Simulation summary

an O vacancy in amorphous In-Sn-Zn oxide (In:Sn:Zn = 4:1:1), 21 sampled sites that can trap electrons, Fermi level at the conduction band minimum / HISS (remark: a learned potential made the glass; not checked against measurements) / site fraction with stable q = +2: 86 % / site fraction with stable q = 0: 14 %
oxygen vacancy in amorphous indium–yttrium oxide (In:Y atomic ratio 5:1), n = 11 electron-trap sites, EF = E_CBM / HISS (remark: a learned potential made the glass; not checked against measurements) / site fraction with stable q = +2: 55 % / site fraction with stable q = 0: 45 %
oxygen vacancy in amorphous indium–tungsten oxide (In:W atomic ratio 14:1), n = 18 electron-trap sites, EF = E_CBM / DD-PBE0 (remark: a learned potential made the glass; not checked against measurements; single trapped electrons weren't searched, and may be lower in hybrids) / site fraction with stable q = +2: 67 % / site fraction with stable q = 0: 33 %